Formula  System  Theory  Remark  C_Q (e²qQ/h) of ⁷¹Ga [MHz]  Quadrupolar asymmetry parameter ηQ
InGaZnO4 in the amorphous phase  Ga atom (bonded to 5 O; 3.71 Å from the defect) at interstitial H (charge -1; as H on metal; nearest metals Zn at 1.7 Å, Zn at 1.7 Å, In at 2.6 Å, Ga at 3.3 Å and Zn at 3.3 Å)  r²SCAN  such values missed their lab check; a learned potential made the glass; usually not the lowest form at this charge  9.7  0.80